According to r²SCAN+rVV10, C$_{16}$H$_{12}$CdN$_6$S$_4$ (P2$_1$/c) has a single-crystal elastic constant C46 of -0.9 GPa.

According to r2SCAN meta-GGA, NbFe$_6$P$_4$ (P$\bar{6}$m2) has a single-crystal elastic constant C11 of 288 GPa, a single-crystal elastic constant C12 of 83.3 GPa, a single-crystal elastic constant C13 of 104 GPa, a single-crystal elastic constant C33 of 314 GPa and a single-crystal elastic constant C44 of 103 GPa.